Pt₂Ni₅Al₇ (P2/m) was studied in LDA (remark: doubtful: it includes the strain energy of another functional's geometry), where its formation energy from the elements equals -0.8 eV/atom. Within r2SCAN+SOC, CaPdBN (P4/nmm) (remark: doubtful: it includes the strain energy of another functional's geometry) is found to have a formation energy from the elements of -1.0 eV/atom. A sheet of TaSiTe (P4/nmm) (1 layer) was studied in MS-PBEl (remark: doubtful: it includes the strain energy of another functional's geometry), where its formation energy from the elements equals -0.3 eV/atom. Within PET-MAD-S 1.6 (machine-learned potential), Ta₃MoAs₃P (Cm) is found to have a formation energy from the elements of -0.6 eV/atom. Within MACE-MPA-0 (machine-learned potential), Rb₂KTaNb₂O₉ (P3m1) is found to have a formation energy from the elements of -2.6 eV/atom. Within LDA, ScZrZn₂ (Fm3̄m) (remark: doubtful: it includes the strain energy of another functional's geometry) is found to have a formation energy from the elements of -0.3 eV/atom. Within rev-vdW-DF2, Rh₂Sb (Pnma) (remark: doubtful: it includes the strain energy of another functional's geometry) is found to have a formation energy from the elements of 0.1 eV/atom. Within PBEsol, MgZrPdAg (F-43m) is found to have a formation energy from the elements of -0.4 eV/atom.